Calculated properties

When the breaking of the Si-Si bond by HF2⁻ in aqueous solution (silicon below its native oxide modeled as the cluster Si(OSiH3)(SiH3)2-SiH3) (3 additional explicit H₂O, etchant at 1 mol L⁻¹, associative reaction path) is calculated with ωB97M-V/SMD//B3LYP-D4 (remark: this method missed its lab check), the overall free-energy barrier ΔG‡ (25 °C, largest climb from the reactants or any earlier minimum) is 74.2 kJ mol⁻¹, the log₁₀(k_TST/s⁻¹) per bond (25 °C, [etchant] = 1 M) is -0.2 and the log10 of the dilute-limit bimolecular TST rate constant per bond in M⁻¹ s⁻¹ at 25 °C is -0.2. When the band of the in-plane vibration of H bonded to three Mo (mixed with the up-and-down vibration of H bonded to three Mo; the higher in wavenumber of 2 such; one mode per cell) at the reacting site after the step H2O → OH* + H* (H2O dissociates at a bond to H) on Mo(110)-(2×1)-O surface, 0.5 ML O in threefold hollows (simulation cell of 1.1 nm²) is calculated with r2SCAN+rVV10 (remark: the product may have lower forms), the participation of the named motion in the band is 67 %. We ran HISS on oxygen vacancy with incorporated nitrogen near the interface between amorphous ZrO2 and the amorphous SiO2 beneath it (within non-crystalline ZrO2, 0.3 Å from interface no. 1) (remark: one site in one model; a metastable level in HSE06; the same calculation in HSE06 missed its lab check) and found that its trap energy ET − EV for the +1/0 transition, with respect to the a-ZrO2 valence band is 2.20 eV and its trap energy ET − EV for the 0/-1 transition, with respect to the a-ZrO2 valence band is 2.35 eV. When the gas-phase dissociation AlMe2(NMe2)⁺ → AlMe2 + NMe2⁺ (rearranged) is calculated with ωB97M-V//ωB97X-D3(BJ) (remark: not checked against measurements), the dissociation energy at 0 K is 2.20 eV. We ran r2SCAN+rVV10 on wurtzite ZnO with S on 8.33% of the anion sites (stress-free, Zn48O44S4 cell) (remark: not checked against measurements) and found that its open-circuit LA velocity along c, vL^D is 6.48 km s⁻¹. When the gas-phase ion-pair formation e⁻ + PCl2(hmds) → PCl2⁻ + hmds⁺ (rearranged) + e⁻ (hmds: bis(trimethylsilyl)amido) is calculated with PBE0-D3(BJ)//ωB97X-D3(BJ) (remark: not checked against measurements), the 0 K thermochemical threshold energy is 7.69 eV. When substitutional Si on the Hf site (Si_Hf) in polar orthorhombic hafnium oxide (Pca2_1) (spin magnetic moments of 1 and 0 μB in charge states +1 and 0, respectively) is calculated with DD-r2SCAN + one-dimensional multiphonon theory with HSE06 coupling (remark: from an extrapolated curve; near or past the s-wave limit, so it only shows fast capture; such values missed their lab check badly, and real capture can be far faster), the direct multiphonon hole capture cross-section at 300 K, charge state 0 is 2.4e-14 cm². We ran G0W0@ωB97X-D3(BJ)//ωB97X-D3(BJ) on gaseous BF3(NHMe2) (name: (dimethylamine)trifluoroboron) and found that its ionisation energy of occupied level 1, counted from the highest, degenerate levels grouped is 12.7 eV, its ionisation energy of occupied level 2, counted from the highest, degenerate levels grouped is 13.6 eV, its ionisation energy of occupied level 3, counted from the highest, degenerate levels grouped is 14.1 eV, its ionisation energy of occupied level 4, counted from the highest, degenerate levels grouped is 14.7 eV, its ionisation energy of occupied level 5, counted from the highest, degenerate levels grouped is 14.7 eV and its ionisation energy of occupied level 6, counted from the highest, degenerate levels grouped is 14.9 eV. When (Be, Ti)-codoped w-AlN with Be on 4.17% and Ti on 4.17% of cation sites (fully relaxed, single Al44Be2Ti2N48 SQS, single domain) is calculated with DFT-LDA (remark: not checked against measurements), the stiffness tensor element c11 is 384 GPa, the stiffness tensor element c12 is 144 GPa, the stiffness tensor element c13 is 118 GPa, the stiffness tensor element c33 is 347 GPa and the stiffness tensor element c44 is 113 GPa. We ran r2SCAN+rVV10 on the reaction In-O + H2S → In-SH + H-O of one molecule with one In-O bond in amorphous In2O3 (at one 2.15 Å bond picked as typical, with the attacked In bonded to 6 O, and the leaving O to 3 In at angles of 90° and 119° to the bond) (remark: this method missed its lab check on reaction energies; a learned potential made the glass; other bonds change too; the search is unsure in glasses with a metal; the molecule falls apart with no barrier) and found that its reaction energy relative to the gas-phase molecule and the pristine glass (negative = exothermic) is 1.58 eV. When rhodium aluminide (RhAl) (Pm-3m) (under [100] uniaxial tensile stress) is calculated with r²SCAN (remark: past the first instability in r2SCAN), the E_strain at tensile strain ε = 27.5% is 328.5 meV/atom, the E_strain at tensile strain ε = 30% is 380.5 meV/atom, the E_strain at tensile strain ε = 32.5% is 435.3 meV/atom, the E_strain at tensile strain ε = 35% is 493.1 meV/atom, the E_strain at tensile strain ε = 37.5% is 554.1 meV/atom and the E_strain at tensile strain ε = 40% is 617.9 meV/atom. When the reaction Sc(SCH3)2* + F* + CH3SH(g) → Sc(SCH3)3* + HF(g) at a top Sc atom (originally bonded to 5 F) on five-coordinate site of ScF3(100) (cell area 1.62 nm²) is calculated with rev-vdW-DF2//r2SCAN+rVV10 (remark: not checked against measurements; a state may be metastable; includes a rearrangement of the surface), the reaction energy of the ligand's uptake is 1.03 eV. We ran optB86b-vdW on r2SCAN geometries on Ca migration by the vacancy mechanism in Ti5Si3 (P63/mcm) (on Ti's site, paired with a vacancy of Ti) (remark: not checked against measurements) and found that its vacancy–solute binding energy, positive for attraction is 0.11 eV. When gaseous V(NtBu)F3 (name: (tert-butylimido)trifluorovanadium) is calculated with binary-encounter-Bethe (BEB) theory on G0W0 levels//ωB97X-D3(BJ) (remark: not checked against measurements), the electron-impact TICS at 100 eV is 19.2 Å², the electron-impact TICS at 200 eV is 16.4 Å², the electron-impact TICS at 500 eV is 10.2 Å² and the electron-impact TICS at 1000 eV is 6.35 Å². When ZrO2 (P21/c) (baddeleyite structure, axes a < b < c, β = 99°, in tension along [001], other stresses relaxed) is calculated with r²SCAN, the [010] lateral strain at a longitudinal tensile strain of 1% is -0.4 %, the [010] lateral strain at a longitudinal tensile strain of 2.5% is -1.1 %, the [010] lateral strain at a longitudinal tensile strain of 3.8% is -1.5 %, the [010] lateral strain at a longitudinal tensile strain of 5% is -1.8 %, the [010] lateral strain at a longitudinal tensile strain of 6.2% is -2.2 % and the [010] lateral strain at a longitudinal tensile strain of 7.5% is -2.6 %. We ran LAK on r2SCAN geometries on a Zn atom (bonded to 4 O; 3.42 Å from the defect) at interstitial H (charge -1; as H on metal; nearest metals Zn at 1.6 Å, Zn at 1.8 Å, Ga at 2.9 Å, Zn at 3.2 Å and Zn at 3.3 Å) in amorphous Ga-Zn-O with Ga:Zn = 1:1 (remark: such values missed their lab check; a learned potential made the glass; usually not the lowest form at this charge; the sign means little, as η is near 1) and found that its nuclear quadrupole coupling constant C_Q of ⁶⁷Zn is 32.6 MHz.